First-principles data

When Li2TlBiBr6 in No. 148 is calculated with r²SCAN+rVV10, the minimum lithium–bromine bond distance d_min is 2.71 Å, the minimum bismuth–bromine bond distance d_min is 2.86 Å and the minimum thallium–bromine bond distance d_min is 3.28 Å.
We ran r2SCAN meta-GGA on Pd13Te2 in No. 2 and found that its minimum palladium–tellurium bond distance d_min is 2.66 Å and its dNN(Pd–Pd) is 2.76 Å.
We ran r2SCAN meta-GGA on PdGa6 in No. 63 and found that its minimum palladium–gallium bond distance d_min is 2.60 Å.
When BaCaCrF7 in P21/c is calculated with r²SCAN+U, the minimum chromium–fluorine bond distance d_min is 1.89 Å, the minimum calcium–fluorine bond distance d_min is 2.19 Å and the minimum barium–fluorine bond distance d_min is 2.58 Å.
When Ba2Mn2TiSi2O9(PO4) in No. 2 is calculated with r²SCAN+U, the minimum phosphorus–oxygen bond distance d_min is 1.53 Å, the minimum silicon–oxygen bond distance d_min is 1.61 Å, the minimum titanium–oxygen bond distance d_min is 1.75 Å, the minimum manganese–oxygen bond distance d_min is 1.98 Å and the minimum barium–oxygen bond distance d_min is 2.58 Å.
We ran r2SCAN meta-GGA on In12Ga4Rh2O15 in No. 31 and found that its minimum gallium–oxygen bond distance d_min is 1.81 Å, its minimum indium–oxygen bond distance d_min is 2.13 Å and its minimum indium–rhodium bond distance d_min is 2.57 Å.
When Ra3Ir2H12 in P-3m1 is calculated with r2SCAN meta-GGA, the minimum iridium–hydrogen bond distance d_min is 1.66 Å and the minimum radium–hydrogen bond distance d_min is 2.83 Å.
When Sr3Ag in No. 63 is calculated with r2SCAN meta-GGA, the minimum strontium–silver bond distance d_min is 3.28 Å.
When Li3Y2PuTe6 in No. 12 is calculated with r²SCAN+rVV10, the minimum lithium–tellurium bond distance d_min is 3.00 Å, the minimum yttrium–tellurium bond distance d_min is 3.08 Å and the minimum plutonium–tellurium bond distance d_min is 3.12 Å.
When Cs4USe4 in No. 121 is calculated with r²SCAN+rVV10, the minimum uranium–selenium bond distance d_min is 2.69 Å and the minimum cesium–selenium bond distance d_min is 3.60 Å.
We ran r²SCAN+rVV10 on Pt(SO4)2 in P21/c and found that its minimum sulfur–oxygen bond distance d_min is 1.41 Å and its minimum platinum–oxygen bond distance d_min is 1.96 Å.
When Sc3Pd2AuIn3 in No. 189 is calculated with r2SCAN meta-GGA, the minimum palladium–indium bond distance d_min is 2.78 Å, the minimum gold–indium bond distance d_min is 2.79 Å and the minimum scandium–palladium bond distance d_min is 2.93 Å.
We ran r2SCAN meta-GGA on Hf(Se2O5)(SeO4) in No. 9 and found that its minimum selenium–oxygen bond distance d_min is 1.61 Å and its minimum hafnium–oxygen bond distance d_min is 2.02 Å.
We ran r2SCAN meta-GGA on Ga6Sn in P4/nbm and found that its dNN(Ga–Ga) is 2.54 Å and its minimum gallium–tin bond distance d_min is 3.08 Å.
When LaCuIn4 in No. 63 is calculated with r2SCAN meta-GGA, the minimum copper–indium bond distance d_min is 2.62 Å, the dNN(In–In) is 2.95 Å and the minimum lanthanum–indium bond distance d_min is 3.28 Å.
When LiAlF4 in No. 14 is calculated with r2SCAN meta-GGA, the minimum aluminum–fluorine bond distance d_min is 1.75 Å and the minimum lithium–fluorine bond distance d_min is 1.98 Å.